Zr2Ag2In3Sn in Fmmm was studied in r2SCAN+rVV10, where its E_f equals -0.34 eV atom⁻¹.
HgZn4STe4 in Imm2 was studied in hybrid DFT (HSE06), where its E_f equals -0.57 eV atom⁻¹.
Within DFT (LDA), Hf2ZrTiPd4Ge8 in I4mm (remark: doubtful: it includes the strain energy of another functional's geometry) is found to have an E_f of -0.60 eV atom⁻¹.
AlSiO3 in P-31m was studied in DFT (r2SCAN), where its E_f equals -2.94 eV atom⁻¹.
thortveitite-type indium disilicate was studied in r2SCAN+rVV10, where its E_f equals -2.59 eV atom⁻¹.
Within rVV10, a 2D slab of MgGeF4 in P1 (1 layer) is found to have an E_f of -2.86 eV atom⁻¹.
Within DFT (r2SCAN), Ba4Nb2O9 in P63/m is found to have an E_f of -3.15 eV atom⁻¹.
Within optB88-vdW, michenerite (PdBiTe) (remark: doubtful: it includes the strain energy of another functional's geometry) is found to have an E_f of -0.24 eV atom⁻¹.
Within PET-OMat-S (machine-learned potential), Ga3BN2P2 in P3m1 is found to have an E_f of -0.26 eV atom⁻¹.
Within r2SCAN+D4, LaO2 in Amm2 (remark: doubtful: it includes the strain energy of another functional's geometry) is found to have an E_f of -3.20 eV atom⁻¹.
Pd3CuAu4 in Cmmm was studied in PET-OMAD-S (machine-learned potential), where its E_f equals -0.09 eV atom⁻¹.
SnGePt2O8 in Immm was studied in r2SCAN+rVV10, where its E_f equals -1.25 eV atom⁻¹.
TiTaNb2N4 in P4mm was studied in DFT (PBEsol), where its E_f equals -1.35 eV atom⁻¹.
Within DFT (r2SCAN), MgMo4Ir5 in P4/mmm is found to have an E_f of -0.33 eV atom⁻¹.
PtCuAl in F-43m was studied in vdW-DF-cx (remark: doubtful: it includes the strain energy of another functional's geometry), where its E_f equals -0.38 eV atom⁻¹.
In3GaAl8As12 in Cm was studied in PBEsol+D3(BJ) (remark: doubtful: it includes the strain energy of another functional's geometry), where its E_f equals -0.31 eV atom⁻¹.
yttrium disulfide (YS2) in P21/c was studied in TM (remark: doubtful: it includes the strain energy of another functional's geometry), where its E_f equals -1.94 eV atom⁻¹.
Within DFT (PBEsol), Cd5STeSe3 in Cm is found to have an E_f of -0.43 eV atom⁻¹.
Within DFT (LDA), CdHg4SeS4 in P1 (remark: doubtful: it includes the strain energy of another functional's geometry) is found to have an E_f of -0.37 eV atom⁻¹.
Within DFT (r2SCAN), NaF3 in R-3m is found to have an E_f of -1.50 eV atom⁻¹.
Within mBEEF, Hf2Ti2Ni4Si3Ge in Cm (remark: doubtful: it includes the strain energy of another functional's geometry) is found to have an E_f of -0.79 eV atom⁻¹.
Within DFT (PBEsol), Ta5VPt2 in P-4m2 is found to have an E_f of -0.40 eV atom⁻¹.
Within GAM, Cu2Al2SeTe3 in C2 is found to have an E_f of -0.04 eV atom⁻¹.
Within BLYP, zinc indium selenide (ZnIn2Se4) in P-42m (remark: doubtful: it includes the strain energy of another functional's geometry) is found to have an E_f of -0.58 eV atom⁻¹.
Within DFT (PBEsol), LiBa5Nb4O15 in R-3m is found to have an E_f of -2.96 eV atom⁻¹.
A 2D slab of Hf3PtSe8 in C2/m (1 layer) was studied in r2SCAN+D3(BJ)-ATM, where its E_f equals -1.17 eV atom⁻¹.
Zr4Ti2NbBi in Amm2 was studied in vdW-DF3-opt2, where its E_f equals -0.04 eV atom⁻¹.
Zn2SnSe2S2 in P2 was studied in PBEsol+D3 (remark: doubtful: it includes the strain energy of another functional's geometry), where its E_f equals -0.57 eV atom⁻¹.
Within MACE-MPA-0 (machine-learned potential), SrAuSbTe3 in P21/m is found to have an E_f of -0.62 eV atom⁻¹.
Sn6B3O9Br2Cl in R3 was studied in SevenNet-0 (machine-learned potential), where its E_f equals -1.70 eV atom⁻¹.
HfNbPt2Ge2 in Pmn21 was studied in MACE-MPA-0 (machine-learned potential), where its E_f equals -0.74 eV atom⁻¹.
La3RhPt2Sn3 in P-62m was studied in DFT (r2SCAN), where its E_f equals -1.13 eV atom⁻¹.